Calculated properties

crystal; space group; case; functional; valence band maximum below the vacuum level [eV]
CaCd2Sb2; P-3m1; (10-11)-oriented surface, slab thickness = 14.2 Å; DFT (PBEsol); 4.39